Computed values

r2SCAN+rVV10 predicts that cubic perovskite RbPbCl3 has a crystal density of 3.75 g/cm^3, an energy above the lowest-energy combination of other phases of 87 meV/atom and an E_coh of 3.30 eV per atom.
r2SCAN predicts that Zr2SnGeTe2 (P4/nmm) has a crystal density of 7.49 g/cm^3, an E_coh of 4.65 eV per atom and an electronic DOS g(E_F) of 0.20 per eV per atom.
PBE predicts that NbMoN2 (P6_3/mmc) has a crystal density of 8.57 g/cm^3, an energy above the lowest-energy combination of other phases of 26 meV/atom, an E_coh of 6.71 eV per atom and an electronic DOS g(E_F) of 0.31 per eV per atom.
PBE gives LaMnSi (P4/nmm) a crystal density of 5.86 g/cm^3, an energy above the lowest-energy combination of other phases of 18 meV/atom, an E_coh of 4.72 eV per atom and an electronic DOS g(E_F) of 0.58 per eV per atom.
r2SCAN predicts that KLaCu2As2 (P-3m1) has a crystal density of 5.43 g/cm^3, an energy above the lowest-energy combination of other phases of -10 meV/atom, an E_coh of 3.87 eV per atom and an electronic DOS g(E_F) of 0.12 per eV per atom.
PBE gives Cu2FeNbS4 (P-42m) a crystal density of 3.95 g/cm^3, an energy above the lowest-energy combination of other phases of 89 meV/atom and an E_coh of 4.46 eV per atom.
r2SCAN gives Na2FeSiS4 (I-4) a crystal density of 2.40 g/cm^3, an energy above the lowest-energy combination of other phases of 30 meV/atom and an E_coh of 3.92 eV per atom.
PBE predicts that AgBi3Te3S2 (R3m) has a crystal density of 6.93 g/cm^3, an energy above the lowest-energy combination of other phases of 25 meV/atom and an E_coh of 2.85 eV per atom.
r2SCAN+U gives CoTaO4 (C2/m) a crystal density of 7.16 g/cm^3.
r2SCAN predicts that RaThO3 (Pnma) has a crystal density of 8.87 g/cm^3, an energy above the lowest-energy combination of other phases of -20 meV/atom and an E_coh of 6.75 eV per atom.
r2SCAN gives CuFeON(CN)5 (I4mm) a crystal density of 1.69 g/cm^3, an energy above the lowest-energy combination of other phases of 553 meV/atom and an E_coh of 5.25 eV per atom.
r2SCAN gives Th2Au2Sn (P4/mbm) a crystal density of 12.68 g/cm^3, an energy above the lowest-energy combination of other phases of 5 meV/atom, an E_coh of 5.14 eV per atom and an electronic DOS g(E_F) of 0.76 per eV per atom.
r2SCAN predicts that YCo4Cu (P-6m2) has a crystal density of 7.81 g/cm^3, an energy above the lowest-energy combination of other phases of 73 meV/atom, an E_coh of 4.53 eV per atom and an electronic DOS g(E_F) of 0.81 per eV per atom.
r2SCAN gives TlP6Cl (Cc) a crystal density of 3.70 g/cm^3, an energy above the lowest-energy combination of other phases of 34 meV/atom and an E_coh of 3.22 eV per atom.
r2SCAN+rVV10 gives formic acid (CH2O2) (Pna2_1) a crystal density of 1.69 g/cm^3, an energy above the lowest-energy combination of other phases of 119 meV/atom and an E_coh of 4.55 eV per atom.
PBE predicts that La2Mo3O12 (C222) has a crystal density of 3.49 g/cm^3, an energy above the lowest-energy combination of other phases of 95 meV/atom and an E_coh of 6.30 eV per atom. Measurements on La2Mo3O12 (tetragonal) find a density of 4.77 g/cm³ (289 K).